TiNbCAs (P-6m2), Si on the As site (next to 6 Ti), on 1 of 8 sublattice sites | r²SCAN-L (remark: doubtful: it includes the strain energy of another functional's geometry) | substitution energy E_sub: 1.30 eV
FrNa2Cu3P2 (R-3m), Ba on the Fr site, on 1 of 4 sublattice sites | PET-MAD-S 1.6 (machine-learned potential) (remark: doubtful: it relaxed to a cell whose proportions differ from the given one's by over 8%) | substitution energy E_sub: -0.61 eV
MgHgSi2As4 (I-4), Se on the As site, on 1 of 20 sublattice sites | MS-PBEl (remark: doubtful: it includes the strain energy of another functional's geometry) | substitution energy E_sub: 0.56 eV
MgTiIrPt (I-4m2), Pd on the Pt site, on 1 of 8 sublattice sites | DFT (PBEsol) | substitution energy E_sub: 0.55 eV
AgZnPO4 (I-4), Sb substituting for P, 1 in 5 | SevenNet-0 (machine-learned potential) | substitution energy E_sub: 4.56 eV
Cu11Al (P-62m), Au on the Cu site (site 4 of 4), on 1 of 33 sublattice sites | DFT (LDA) (remark: doubtful: it includes the strain energy of another functional's geometry) | substitution energy E_sub: 0.06 eV
IrNiSi4 (R-3m), Sb on the Si site (4-fold site), on 1 of 16 sublattice sites | r²SCAN+SOC | substitution energy E_sub: 1.88 eV
SrIr2Ge2 (I4/mmm), Ru on the Ir site, on 1 of 10 sublattice sites | DFT (PBEsol) | substitution energy E_sub: 0.19 eV
Co2Al3Si (Fd-3m), Fe substituting for Co, 1 in 8 | BEEF-vdW | substitution energy E_sub: 0.16 eV
CaGeO3 wollastonite (P-1), Sc substituting for Ca (site 3 of 3), 1 in 6 | r²SCAN+rVV10 (remark: doubtful: it includes the strain energy of another functional's geometry) | substitution energy E_sub: 1.12 eV
PtCoO2 (R-3m), Au substituting for Pt, 1 in 7 | WC (remark: doubtful: it includes the strain energy of another functional's geometry) | substitution energy E_sub: 0.99 eV
Sc6IrTe2 (P31m), Se on the Te site, on 1 of 12 sublattice sites | r²SCAN+SOC (remark: doubtful: it includes the strain energy of another functional's geometry) | substitution energy E_sub: -0.68 eV
stannite CZGeSe (I-42m), Ga on the Cu site, on 1 of 8 sublattice sites | hybrid DFT (HSE06) (remark: doubtful: it includes the strain energy of another functional's geometry) | substitution energy E_sub: 1.41 eV
CdZnSi2As4 (I-4), Tl on the Cd site, on 1 of 5 sublattice sites | DFT (PBEsol) | substitution energy E_sub: 1.36 eV
VNb4O12 (P1), Hf substituting for Nb (site 2 of 4), 1 in 8 | hybrid DFT (HSE06) (remark: doubtful: two programs disagree under PBEsol) | substitution energy E_sub: -1.12 eV
Heusler MgNi2In, Pb on the Mg site, on 1 of 8 sublattice sites | DFT (LDA) (remark: doubtful: it includes the strain energy of another functional's geometry) | substitution energy E_sub: 1.62 eV